Simulation summary

With transition-state theory on r2SCAN+rVV10, we obtain for the reaction O-H* + Ru(chd)(CO)3 → O-Ru(CO)3(chd·H)* (Ru(chd)(CO)3 = tricarbonyl(1,3-cyclohexadiene)ruthenium) at a full inhibitor layer of (dimethylamino)trimethylsilane (bound by SiMe3(NMe2) + H* → SiC3H9* + C2H7N; 2.8 per nm²) on a-SiO2 slab with 4.1 surface OH per nm² (at a gas pressure of 10 Pa, in a 1.45 nm² simulation cell) (remark: not checked against measurements; from a constrained structure, not a true saddle; one patch of a glass that a learned potential made; the slab has a lower form; with estimated vibrations) a log10 of the prefactor of the reaction from the adsorbed state in s⁻¹ (250 °C) of 12.5 and a log10 of the rate constant of the reaction from the adsorbed state in s⁻¹ (250 °C) of -31.3.
With HSE06 on r2SCAN+rVV10 geometries, we obtain for o-HfO2 (Pca2₁, polar) with 1.56% of O sites vacant and uncompensated ((001) film at +2% biaxial strain, Hf32O63 cell, uniform polarization reversal with the polar and spacer layers swapping roles) a theoretical band gap (at the transition state) of 2.57 eV.